{"formula": "Ba2CaNi3F12", "sg": "R-3m, rhombohedral", "xc": "r2SCAN+U", "mean Ni spin magnetic moment including the spin polarization it induces [μ_B]": 2}
{"formula": "MgTiPdIn", "sg": "P4mm, tetragonal", "xc": "r2SCAN", "mean Ti spin magnetic moment including the spin polarization it induces [μ_B]": 1.02}